[r²SCAN] SrS₂ (C2/c), neutral strontium vacancy, 24-atom simulation cell, Sr-rich chemical potentials: defect formation enthalpy ΔHf = 7.0 eV
[rMS-RPBEl] MnCo4In (F-43m), neutral In vacancy, 24-atom cell, from the pure elements (remark: doubtful: it includes the strain energy of another functional's geometry): defect formation enthalpy ΔHf = 2.7 eV
[MACE-MPA-0 (machine-learned potential)] Ti₂PtPd (Cmmm), neutral platinum-on-titanium antisite defect, 32-site supercell, all Δμ = 0 relative to the elemental phases: defect formation enthalpy ΔHf = -0.4 eV
[MACE-MPA-0 (machine-learned potential)] Zr4TaNb3N8 (Amm2), neutral N vacancy (next to 1 Nb, 1 Ta and 4 Zr), 32-atom cell, from the pure elements: defect formation enthalpy ΔHf = 2.4 eV
[SevenNet-0+D3(BJ) (machine-learned potential)] Cs₅CuBi₂ (R3̄m), neutral bismuth-on-copper antisite defect, 32-site supercell, all Δμ = 0 relative to the elemental phases: defect formation enthalpy ΔHf = -0.9 eV
[GGA-PBEsol] Ca₂OsInO₆ (P2₁/c), neutral oxygen vacancy (next to 1 Ca, 1 In and 1 Os), 40-site supercell, all Δμ = 0 relative to the elemental phases (remark: not the ground state): defect formation enthalpy ΔHf = 4.3 eV
[SevenNet-0 (machine-learned potential)] Na₂LaBiTe₄ (P2/m), neutral lanthanum-on-sodium antisite defect (site 2 of 2), 32-site supercell, all Δμ = 0 relative to the elemental phases: defect formation enthalpy ΔHf = -1.7 eV
[r2SCAN+rVV10] ZnV₂O₄ (P3m1), neutral oxygen vacancy (site 5 of 12), 42-site supercell, all Δμ = 0 relative to the elemental phases (remark: doubtful: it includes the strain energy of another functional's geometry): defect formation enthalpy ΔHf = 6.1 eV
[r2SCAN+rVV10] Hf₃VO₈ (C2/m), neutral oxygen vacancy (site 1 of 3), 36-site supercell, all Δμ = 0 relative to the elemental phases (remark: doubtful: it includes the strain energy of another functional's geometry): defect formation enthalpy ΔHf = 5.1 eV
[MS2] TiNbCAs (P63mc), neutral Nb vacancy, 32-atom cell, from the pure elements (remark: doubtful: it includes the strain energy of another functional's geometry): defect formation enthalpy ΔHf = 4.8 eV
[r2SCAN+rVV10] sigma-Ni₂P₂O₇ (P2₁/c), neutral phosphorus vacancy, 44-site supercell, all Δμ = 0 relative to the elemental phases (remark: not the ground state; doubtful: it includes the strain energy of another functional's geometry): defect formation enthalpy ΔHf = 13.6 eV
[PET-MAD-S 1.6 (machine-learned potential)] YHf2Rh3 (P4/mmm), neutral Rh-on-Hf antisite, 24-atom cell, from the pure elements: defect formation enthalpy ΔHf = 1.4 eV